Q: What does DFT (PBEsol) give for the (110) surface of MgSc3Zn [Cmcm] (9.1 Å film)?
A: The WF is 3.36 eV.